According to r2SCAN, ZrIrZn11 (C2/m) has a nearest neighbours (Zn–Zn) of 2.52 Å, a nearest neighbours (Ir–Zn) of 2.53 Å and a nearest neighbours (Zr–Zn) of 3.04 Å.

At the r2SCAN level, SrNiZn2 (Cmcm) shows a unscreened plasma energy of free electrons of 4.62 eV, a least unscreened plasma energy over polarisations of 3.12 eV, a lowest plasmon of 10.84 eV, a plasmonic quality −ε1/ε2 at 633 nm of 0.61, a sunlight absorbed by an opaque piece of 36 % and a daylight through a 10 nm film of 37 %.

According to r2SCAN+rVV10, C14H22Cd2N6O12 (P-1) has a field gradient Vzz (Cd) of -11.6 ×10²¹ V/m² and a field gradient's asymmetry (Cd) of 0.49.

According to r2SCAN, Bi₂SrF₁₁ (Ibam, No. 72) has a permittivity at 633 nm (ε1) of 2.0 and a permittivity at 633 nm (ε2) of 0.04.

According to r2SCAN shifted to the HSE06 gap, Rb2Ca2UO6 (C2/m) has a refractive index at long wavelengths of 1.77, an electronic permittivity of 3.13, a refractive index at 589 nm of 1.80, a birefringence at long wavelengths of 0.082, a birefringence at 589 nm of 0.089 and a Abbe number of 35.

According to r2SCAN+rVV10, PtPdSe₄ (C2/m, No. 12) has an elastic constant (C46) of -20.6 GPa.

At the r2SCAN+rVV10 level, Y₅SiBi₄ (I4/m, No. 87) shows a reflectance (450 nm) of 37 %, a reflectance (550 nm) of 33 %, a reflectance (633 nm) of 34 % and a reflectance (650 nm) of 34 %.

At the r2SCAN level, BiAu₄Ca (F-43m, No. 216) shows an electrons per atom (filled shells, Au 5d) of 9.8, a band centre from the Fermi level (filled shells, Au 5d) of -4.35 eV, an electrons per atom (filled shells, Bi 6s) of 1.9, a band centre from the Fermi level (filled shells, Bi 6s) of -10.85 eV, an electrons per atom (filled shells, Bi 6p) of 3.8 and a band centre from the Fermi level (filled shells, Bi 6p) of -2.68 eV.